Calculated properties

When BaSrCu2 (#187) is calculated with r²SCAN+rVV10, the EFG Vzz (Ba) is -5.79 ×10²¹ V/m², the ηQ(Ba) is 0.00, the Ba quadrupolar coupling magnitude is 33.0 MHz, the highest Ba NQR frequency is 16.5 MHz, the EFG Vzz (Sr) is -0.59 ×10²¹ V/m² and the ηQ(Sr) is 0.00.
When LiAcNH (#129) is calculated with r²SCAN, the EFG Vzz (N) is -0.056 ×10²¹ V/m², the ηQ(N) is 0.00, the N quadrupolar coupling magnitude is 0.028 MHz, the highest N NQR frequency is 0.021 MHz, the EFG Vzz (H) is -0.089 ×10²¹ V/m² and the ηQ(H) is 0.00.